Computed values

1. CsAg3TiS4 (P-43m): r2SCAN+rVV10 (remark: without LO-TO splitting) highest Γ-point phonon frequency 432 cm^-1
2. ferroelectric lithium niobate (R3c, no. 161): r2SCANh total magnetic moment per atom 0.0 μB per atom
3. calcium nickel cobalt nitride (Ca2NiCoN2) (P42/mnm, no. 136): r2SCAN meta-GGA average volume per atom 15 A^3/atom
4. cesium molybdenum chloride (CsMoCl4) (P4/mmm, no. 123), transition: Néel: r2SCAN+U+rVV10 fit to orders, Monte Carlo T_N from exchange constants fitted to spin-configuration energies 169 K
5. PrBO3 (praseodymium borate) (Pna21, no. 33): DFT (PBE) average volume per atom 12 A^3/atom
6. lithium palladium fluoride (LiPd2F6) (P42nm, no. 102): r2SCAN meta-GGA enthalpy of formation -1.8 eV per atom
7. Co8Ni3Cu3 (P4/mmm): r2SCAN meta-GGA (remark: the magnetic order is undecided) max. atomic moment 2.00 μ_B, magnetization 0.00 T, absolute DOS spin polarization at EF 0.0 %, E(lowest non-FM order) − E(FM) 0.0 meV per magnetic atom
8. Mn2(CO3)(SeO3) (Pmc21, no. 26): r2SCAN+U max. atomic moment 4.25 μ_B, magnetization 0.00 T, E(lowest non-FM order) − E(FM) -17 meV per magnetic atom
9. Lu4Zn15 (Pmmm): r2SCAN meta-GGA bulk modulus B0 87 GPa
10. Ga2TeSe2 (I41md): HSEsol total magnetic moment per atom 0.0 μB per atom
11. TlCuRe2O8 (P-3m1): HSE06 hybrid DFT calculated smallest direct band-gap energy Eg,dir 2.54 eV
12. CrOCl (chromium(III) oxychloride) (Pmmn, no. 59): r2SCAN+U calculated density 3.46 g/cm3, energy above the lowest-energy combination of other phases 15 meV/atom [observed: density = 3.5 g/cm³]